- CaAg2 (P6/mmm): DFT (r2SCAN) interband contribution to ε2 at 3 eV 3.0, interband contribution to ε2 at 5 eV 4.1